ordered AgGaS0.5Se1.5 in P1 was studied in HSE06 hybrid DFT, where its calculated E_gap equals 1.67 eV.